Computed values

Task: estimate the r2SCAN meta-GGA result for the (0 0 1) surface plane of orthorhombic Ni2B (dinickel boride) [Pnma] (9.3 Å film).
Answer: average nearest-neighbour interatomic distance 2.025 angstrom, film thickness measured between the outermost atomic centers 8.091 angstrom and separation of the closest pair of atoms 1.988 angstrom

Task: estimate the DFT (PBEsol) result for the (100) surface of Fe2Co2Ni [I4mm] (3.7 Å film).
Answer: average nearest-neighbour interatomic distance 2.310 angstrom, film thickness measured between the outermost atomic centers 2.376 angstrom and separation of the closest pair of atoms 2.184 angstrom

Q: What does DFT (PBEsol) give for a (010) film of Sr3PdCu (about 8 Å thick (on the ordered crystal's own axes), with Na for the outermost Sr)?
A: The average nearest-neighbour interatomic distance is 2.764 angstrom, the thickness d from the bottommost to the topmost atom is 5.869 angstrom and the minimum distance d_min from a substitution site to any atom in the rest of the slab is 2.933 angstrom.

Task: estimate the r2SCAN meta-GGA result for the (001) surface of TiAl12 [Im-3] (7.6 Å film).
Answer: average nearest-neighbour interatomic distance 2.694 angstrom, film thickness measured between the outermost atomic centers 6.255 angstrom and separation of the closest pair of atoms 2.633 angstrom

Task: estimate the DFT (PBEsol) result for a (10-10) film of TiNbNi2Zn2 (about 15 Å thick, with Pt for the outermost Ni).
Answer: average nearest-neighbour interatomic distance 2.484 angstrom, thickness d from the bottommost to the topmost atom 13.79 angstrom and minimum distance d_min from a substitution site to any atom in the rest of the slab 2.507 angstrom

Q: What does DFT (PBEsol) give for the (11-20) rhombohedral indium telluride In3Te2 surface [R-3m] (4.3 Å film)?
A: The average nearest-neighbour interatomic distance is 2.892 angstrom, the film thickness measured between the outermost atomic centers is 2.680 angstrom and the separation of the closest pair of atoms is 2.842 angstrom.

Task: estimate the DFT (PBEsol) result for a thin film exposing the (11-20) face of Sc4PdZnGa2 intermetallic (about 9 Å thick ({110} on the underlying cubic axes), with Al for the outermost Ga).
Answer: average nearest-neighbour interatomic distance 2.756 angstrom, thickness d from the bottommost to the topmost atom 7.355 angstrom and minimum distance d_min from a substitution site to any atom in the rest of the slab 2.875 angstrom

Task: estimate the HSE06 hybrid DFT result for the (0 0 1) monoclinic zirconium tin oxide ZrSnO4 surface [C2/c] (7.6 Å film).
Answer: average nearest-neighbour interatomic distance 2.040 angstrom, film thickness measured between the outermost atomic centers 5.882 angstrom and separation of the closest pair of atoms 2.018 angstrom

Q: What does r2SCAN meta-GGA give for the (10-11) surface of Ca4Se3 [R-3m] (3.5 Å film)?
A: The average nearest-neighbour interatomic distance is 2.855 angstrom, the film thickness measured between the outermost atomic centers is 2.273 angstrom and the separation of the closest pair of atoms is 2.790 angstrom.

Task: estimate the r2SCAN meta-GGA result for the (10-10) surface plane of hexagonal TiNb2Zn6 intermetallic [P6/mmm] (6.3 Å film).
Answer: average nearest-neighbour interatomic distance 2.598 angstrom, film thickness measured between the outermost atomic centers 4.558 angstrom and separation of the closest pair of atoms 2.516 angstrom

Task: estimate the r2SCAN meta-GGA result for the (11-20) trigonal barium yttrium zinc germanide BaYZn2Ge2 surface [P-3m1] (4.2 Å film).
Answer: average nearest-neighbour interatomic distance 2.689 angstrom, film thickness measured between the outermost atomic centers 2.356 angstrom and separation of the closest pair of atoms 2.427 angstrom

Task: estimate the HSE06 hybrid DFT result for the (0 1 0) monoclinic ordered Cd0.8Zn0.2S0.6Se0.4 surface [Cm] (8.2 Å film).
Answer: average nearest-neighbour interatomic distance 2.446 angstrom, film thickness measured between the outermost atomic centers 6.916 angstrom and separation of the closest pair of atoms 2.280 angstrom

Task: estimate the r2SCAN meta-GGA result for the (1 0 0) surface plane of orthorhombic Co2Cu5 intermetallic [Immm] (4.9 Å film).
Answer: average nearest-neighbour interatomic distance 2.425 angstrom, film thickness measured between the outermost atomic centers 3.567 angstrom and separation of the closest pair of atoms 2.358 angstrom

Task: estimate the r2SCAN meta-GGA result for the (0 1 0) monoclinic yttrium bismuth telluride Y6Bi5Te surface [C2/m] (19.8 Å film).
Answer: average nearest-neighbour interatomic distance 3.107 angstrom, film thickness measured between the outermost atomic centers 18.22 angstrom and separation of the closest pair of atoms 3.010 angstrom

Task: estimate the r2SCAN meta-GGA result for the (1 1 0) surface plane of tetragonal Co3CuAl2 intermetallic [P4mm] (5.9 Å film).
Answer: average nearest-neighbour interatomic distance 2.429 angstrom, film thickness measured between the outermost atomic centers 4.431 angstrom and separation of the closest pair of atoms 2.340 angstrom

Q: What does r2SCAN meta-GGA give for the (1 0 0) tetragonal BaGaSbF surface [P4/nmm] (4.8 Å film)?
A: The average nearest-neighbour interatomic distance is 2.634 angstrom, the film thickness measured between the outermost atomic centers is 2.889 angstrom and the separation of the closest pair of atoms is 2.507 angstrom.

Task: estimate the r2SCAN meta-GGA result for the (1 0 0) orthorhombic ordered InP0.5As0.5 surface [Pca21] (7.3 Å film).
Answer: average nearest-neighbour interatomic distance 2.557 angstrom, film thickness measured between the outermost atomic centers 6.830 angstrom and separation of the closest pair of atoms 2.513 angstrom

Task: estimate the r2SCAN meta-GGA result for the (11-20) trigonal strontium lanthanum platinum phosphide SrLaPt2P2 surface [P-3m1] (4.1 Å film).
Answer: average nearest-neighbour interatomic distance 2.523 angstrom, film thickness measured between the outermost atomic centers 2.536 angstrom and separation of the closest pair of atoms 2.301 angstrom

Task: estimate the DFT (PBEsol) result for the (1 0 0) orthorhombic Cs3VO2S2 surface [Imm2] (13.0 Å film).
Answer: average nearest-neighbour interatomic distance 2.246 angstrom, film thickness measured between the outermost atomic centers 10.17 angstrom and separation of the closest pair of atoms 1.674 angstrom

Task: estimate the r2SCAN meta-GGA result for the (1 1 0) orthorhombic yttrium aluminum carbide YAlC surface [Cmcm] (6.5 Å film).
Answer: average nearest-neighbour interatomic distance 2.078 angstrom, film thickness measured between the outermost atomic centers 5.435 angstrom and separation of the closest pair of atoms 1.941 angstrom

Task: estimate the HSE06 hybrid DFT result for the (10-10) surface plane of hexagonal RbNiBr3 (rubidium nickel tribromide) [P63/mmc] (6.3 Å film) (remark: not the ground state).
Answer: average nearest-neighbour interatomic distance 2.739 angstrom, film thickness measured between the outermost atomic centers 3.966 angstrom and separation of the closest pair of atoms 2.533 angstrom

Q: What does r2SCAN meta-GGA give for the (10-10) surface plane of hexagonal Sc2ZnAl3 intermetallic [P63/mmc] (13.8 Å film)?
A: The average nearest-neighbour interatomic distance is 2.761 angstrom, the film thickness measured between the outermost atomic centers is 12.68 angstrom and the separation of the closest pair of atoms is 2.502 angstrom.

Task: estimate the r²SCAN+D3(BJ) result for a nanosheet of monoclinic platinum tantalum sulfide PtTa2S6 [C2/m] (2 layers).
Answer: average nearest-neighbour interatomic distance 2.398 angstrom, thickness d from the bottommost to the topmost atom 9.492 angstrom and mean interlayer distance 5.878 angstrom

Task: estimate the r2SCAN meta-GGA result for the (110) surface of Ba4AsSe2 [Cmcm] (8.7 Å film).
Answer: average nearest-neighbour interatomic distance 3.156 angstrom, film thickness measured between the outermost atomic centers 8.942 angstrom and separation of the closest pair of atoms 3.088 angstrom